Calculated properties

Co3NiCu3 (space group I4mm)
functional: EAM (force field)
shear modulus (Hill average): 62.76 GPa
Young's modulus (Hill average): 164.4 GPa
elastic constant C11: 257.8 GPa
elastic constant C12: 58.82 GPa
elastic constant C13: 119.2 GPa
elastic constant C33: 184.1 GPa

Mg2ZnCdS4 (space group Cm)
functional: r²SCAN
shear modulus (Hill average): 22.36 GPa
Young's modulus (Hill average): 60.09 GPa
highest zone-centre vibration of the computed cell: 359.3 cm⁻¹
energy of mixing from MgZnS2 and MgCdS2 in the P1 structure: 8.304 meV/atom
Poisson's ratio (Hill average): 0.344
longitudinal speed of sound in a polycrystal: 5.350 km/s